Computed values

Within harmonic transition-state theory on RPBE//rev-vdW-DF2, CHOH* → HCO* + H* on Mo(110) is found to have a log10 of the forward rate constant in s⁻¹ (200 °C) of 7.8, a log10 of the forward rate constant in s⁻¹ (300 °C) of 8.9, a log10 of the forward rate constant in s⁻¹ (400 °C) of 9.6 and a log10 of the backward rate constant in s⁻¹ (300 °C, per site at unit coverages) of -3.9.
Within harmonic transition-state theory on optB88-vdW//rev-vdW-DF2, the reaction RuO(chd)* → Ru(chd)* + O* on Ru(0001) (chd: 1,3-cyclohexadiene) (remark: the same calculation in rev-vdW-DF2 missed its lab check on barriers; the barrier may be far too high, as the path may not begin at the reactant's lowest pose) is found to have a log10 of the forward rate constant in s⁻¹ (200 °C) of 8.8, a log10 of the forward rate constant in s⁻¹ (300 °C) of 9.6, a log10 of the forward rate constant in s⁻¹ (400 °C) of 10.3 and a log10 of the backward rate constant in s⁻¹ (300 °C, per site at unit coverages) of 6.7.
Within harmonic transition-state theory on r2SCAN+rVV10//rev-vdW-DF2, detachment of the CCHCHCHCH ring from Co(cyclo[CCHCHCHCH])* on Co(0001), with both the ring and Co remaining adsorbed (remark: the same calculation in rev-vdW-DF2 missed its lab check on barriers; the saddle has no imaginary mode on a rigid slab; its magnetic state may differ from rev-vdW-DF2's) is found to have a log10 of the forward rate constant in s⁻¹ (200 °C) of 5.5, a log10 of the forward rate constant in s⁻¹ (300 °C) of 6.8, a log10 of the forward rate constant in s⁻¹ (400 °C) of 7.7 and a log10 of the backward rate constant in s⁻¹ (300 °C, per site at unit coverages) of 11.9.
the reaction CH3CH(C)CH3* → CH3C(C)CH3* + H* on Al-terminated γ-TiAl(110) was studied in harmonic transition-state theory on RPBE//rev-vdW-DF2, where its log10 of the forward rate constant in s⁻¹ (200 °C) equals 4.8, its log10 of the forward rate constant in s⁻¹ (300 °C) equals 6.4, its log10 of the forward rate constant in s⁻¹ (400 °C) equals 7.4 and its log10 of the backward rate constant in s⁻¹ (300 °C, per site at unit coverages) equals 5.6.
the reaction (Cp)* → cyclo[CCHCHCHCH]* + H* on Si-terminated C54-TiSi2(111) was studied in harmonic transition-state theory on rev-vdW-DF2 (remark: this method missed its lab check on barriers; the surface itself rearranges), where its log10 of the forward rate constant in s⁻¹ (200 °C) equals 4.0, its log10 of the forward rate constant in s⁻¹ (300 °C) equals 5.7, its log10 of the forward rate constant in s⁻¹ (400 °C) equals 6.9 and its log10 of the backward rate constant in s⁻¹ (300 °C, per site at unit coverages) equals 6.0.
Ta(CH$_3$)$_3$Cl(ads) → Ta(CH$_3$)$_3$(ads) + Cl(ads) on Si-terminated TaSi$_2$(10-12) was studied in harmonic transition-state theory on optB88-vdW//rev-vdW-DF2 (remark: the same calculation in rev-vdW-DF2 missed its lab check on barriers), where its log10 of the forward rate constant in s⁻¹ (200 °C) equals 7.9, its log10 of the forward rate constant in s⁻¹ (300 °C) equals 8.6 and its log10 of the forward rate constant in s⁻¹ (400 °C) equals 9.0.
the dissociation of adsorbed SiF$_3$I into adsorbed SiF$_3$ and I on Mo/Si-terminated tetragonal MoSi$_2$(110) was studied in harmonic transition-state theory on rev-vdW-DF2 (remark: this method missed its lab check on barriers; DFT didn't follow the whole path), where its log10 of the forward rate constant in s⁻¹ (200 °C) equals 11.2, its log10 of the forward rate constant in s⁻¹ (300 °C) equals 11.4, its log10 of the forward rate constant in s⁻¹ (400 °C) equals 11.6, its log10 of the backward rate constant in s⁻¹ (300 °C, per site at unit coverages) equals -1.3 and its log10 of the reaction probability per collision from the gas (300 °C) equals 0.0.
Within harmonic transition-state theory on optB88-vdW//rev-vdW-DF2, Al(CH$_3$O)I$_2$(ads) → Al(CH$_3$O)I(ads) + I(ads) on Al-terminated Al$_3$Ta(110) (remark: the same calculation in rev-vdW-DF2 missed its lab check on barriers) is found to have a log10 of the forward rate constant in s⁻¹ (200 °C) of 7.8, a log10 of the forward rate constant in s⁻¹ (300 °C) of 8.6, a log10 of the forward rate constant in s⁻¹ (400 °C) of 9.2, a log10 of the backward rate constant in s⁻¹ (300 °C, per site at unit coverages) of 12.3 and a log10 of the reaction probability per collision from the gas (300 °C) of 0.0.